Ba$_{2}$BiI in C2/c by HSE => calculated E$_{g}$^dir 1.26 eV, calculated E$_{g}$ (with SOC) 0.83 eV
HgGaS$_{2}$Cl in Pnnm by HSE => calculated E$_{g}$^dir 2.21 eV
TlInP$_{2}$ in I$\bar{4}$2d by HSE => calculated E$_{g}$^dir 0.48 eV, calculated E$_{g}$ (with SOC) 0.44 eV
K$_{2}$SnO$_{2}$ in P2$_{1}$2$_{1}$2$_{1}$ by HSE => calculated E$_{g}$^dir 3.18 eV, calculated E$_{g}$ (with SOC) 3.17 eV